Calculated properties

GeCr2O4 [Fd-3m] was studied in DFT (PBE) (remark: not the ground state), where its mean atomic volume equals 12 Å³/atom.